Calculated properties

NaCuV2O6 (I222)
functional: DFT-r2SCAN
density: 4.75 g/cm³
energy above competing phases: 61 meV/atom
cohesive energy: 5.29 eV/atom
states at Fermi level: 0.16 per eV per atom

NiVO3 (P-1)
functional: r2SCAN+U
formation energy: -1.97 eV/atom

Cs3TaSnAs4 (Cmc21)
functional: DFT-r2SCAN
formation energy: -0.55 eV/atom

LaHf<sub>4</sub>Zn<sub>8</sub> (#191)
functional: DFT-r2SCAN
density: 9.82 g/cm³
energy above competing phases: 18 meV/atom
cohesive energy: 3.45 eV/atom
states at Fermi level: 0.63 per eV per atom

ThCo3Cu2 (Amm2)
functional: DFT-r2SCAN
largest atomic moment: 1.62 μB
magnetisation: 0.00 T
size of the spin polarisation at Fermi level: 0.0 %
lead of parallel spins over the best other order: -18 meV per magnetic atom

Cu2ZnTiS4 (Pma2)
functional: DFT-r2SCAN
density: 3.69 g/cm³
energy above competing phases: 39 meV/atom
cohesive energy: 4.12 eV/atom

KLaCrOsO<sub>6</sub> (#216)
functional: DFT-r2SCAN
largest atomic moment: 2.17 μB
magnetisation: 0.00 T

Cu<sub>7</sub>Mn<sub>3</sub>O<sub>10</sub> (#12)
functional: DFT-r2SCAN
calculated band gap: 0.00 eV